LiAuH2S2 (Pm) / PBEsol / volume 15.4 A^3/atom